First-principles data

At the DFT (r2SCAN) level, RuMn3N [Pmmm, #47] shows a plasma frequency ωp of 2.77 eV, a square root of the mean-square Fermi velocity of 2.53 ×10⁵ m/s, an interconnect figure of merit ρλ of 17.7 ×10⁻¹⁶ Ω m², a smallest intraband plasma frequency of 1.82 eV, a maximum plasma frequency of 3.86 eV and a product of resistivity and electron mean free path along the most favourable axis of 9.66 ×10⁻¹⁶ Ω m².

At the DFT (r2SCAN) level, ZnRu5Ta2B2 [P4/mbm, #127] shows a plasma frequency ωp of 3.53 eV, a square root of the mean-square Fermi velocity of 3.74 ×10⁵ m/s, an interconnect figure of merit ρλ of 15.8 ×10⁻¹⁶ Ω m², a smallest intraband plasma frequency of 2.27 eV, a maximum plasma frequency of 5.21 eV and a product of resistivity and electron mean free path along the most favourable axis of 7.63 ×10⁻¹⁶ Ω m².

At the r2SCAN+U level, Mn3La2SrO9 [P-3c1, #165] shows a plasma frequency ωp of 2.60 eV, a square root of the mean-square Fermi velocity of 6.53 ×10⁵ m/s, an interconnect figure of merit ρλ of 50.9 ×10⁻¹⁶ Ω m², a smallest intraband plasma frequency of 2.31 eV, a maximum plasma frequency of 2.73 eV and a product of resistivity and electron mean free path along the most favourable axis of 47.2 ×10⁻¹⁶ Ω m².

At the DFT (r2SCAN) level, V3Te4 [C2/m, #12] shows a plasma frequency ωp of 1.69 eV, a square root of the mean-square Fermi velocity of 2.06 ×10⁵ m/s, an interconnect figure of merit ρλ of 40.3 ×10⁻¹⁶ Ω m², a smallest intraband plasma frequency of 1.36 eV, a maximum plasma frequency of 2.00 eV and a product of resistivity and electron mean free path along the most favourable axis of 26.7 ×10⁻¹⁶ Ω m².

At the DFT (r2SCAN) level, PtHgO2 [R-3m, #166] shows a plasma frequency ωp of 1.83 eV, a square root of the mean-square Fermi velocity of 2.40 ×10⁵ m/s, an interconnect figure of merit ρλ of 41.0 ×10⁻¹⁶ Ω m², a smallest intraband plasma frequency of 1.17 eV, a maximum plasma frequency of 2.09 eV and a product of resistivity and electron mean free path along the most favourable axis of 35.5 ×10⁻¹⁶ Ω m².

At the DFT (r2SCAN) level, ordered V2W0.5Mo0.5 [F-43m, #216] shows a plasma frequency ωp of 4.44 eV, a square root of the mean-square Fermi velocity of 4.64 ×10⁵ m/s and an interconnect figure of merit ρλ of 12.4 ×10⁻¹⁶ Ω m².

According to DFT (r2SCAN), CuHf2N [Cmcm, #63] has a plasma frequency ωp of 3.52 eV, a square root of the mean-square Fermi velocity of 4.43 ×10⁵ m/s, an interconnect figure of merit ρλ of 18.7 ×10⁻¹⁶ Ω m², a smallest intraband plasma frequency of 2.57 eV, a maximum plasma frequency of 4.27 eV and a product of resistivity and electron mean free path along the most favourable axis of 13.8 ×10⁻¹⁶ Ω m².

At the DFT (r2SCAN) level, Zr6Pt2C [P21/c] shows a plasma frequency ωp of 1.22 eV, a square root of the mean-square Fermi velocity of 1.37 ×10⁵ m/s, an interconnect figure of merit ρλ of 49.2 ×10⁻¹⁶ Ω m², a smallest intraband plasma frequency of 1.07 eV, a maximum plasma frequency of 1.36 eV and a product of resistivity and electron mean free path along the most favourable axis of 44.0 ×10⁻¹⁶ Ω m².

According to DFT (r2SCAN), Ga4CoMg [Pmma, #51] has a plasma frequency ωp of 4.00 eV, a square root of the mean-square Fermi velocity of 7.08 ×10⁵ m/s, an interconnect figure of merit ρλ of 22.9 ×10⁻¹⁶ Ω m², a smallest intraband plasma frequency of 3.42 eV, a maximum plasma frequency of 4.91 eV and a product of resistivity and electron mean free path along the most favourable axis of 14.9 ×10⁻¹⁶ Ω m².

At the DFT (r2SCAN) level, Au3AgSr3 [C2/m, #12] shows a plasma frequency ωp of 3.20 eV, a square root of the mean-square Fermi velocity of 4.60 ×10⁵ m/s, an interconnect figure of merit ρλ of 25.2 ×10⁻¹⁶ Ω m², a smallest intraband plasma frequency of 2.77 eV, a maximum plasma frequency of 3.70 eV and a product of resistivity and electron mean free path along the most favourable axis of 21.8 ×10⁻¹⁶ Ω m².

According to DFT (r2SCAN), AuCa3Si3 [C2/m, #12] has a plasma frequency ωp of 2.68 eV, a square root of the mean-square Fermi velocity of 5.35 ×10⁵ m/s, an interconnect figure of merit ρλ of 37.8 ×10⁻¹⁶ Ω m², a smallest intraband plasma frequency of 1.38 eV, a maximum plasma frequency of 3.66 eV and a product of resistivity and electron mean free path along the most favourable axis of 21.7 ×10⁻¹⁶ Ω m².

At the DFT (r2SCAN) level, Pd2YCa2 [P4/mbm, #127] shows a plasma frequency ωp of 2.78 eV, a square root of the mean-square Fermi velocity of 3.31 ×10⁵ m/s, an interconnect figure of merit ρλ of 22.6 ×10⁻¹⁶ Ω m², a smallest intraband plasma frequency of 2.58 eV, a maximum plasma frequency of 3.15 eV and a product of resistivity and electron mean free path along the most favourable axis of 18.7 ×10⁻¹⁶ Ω m².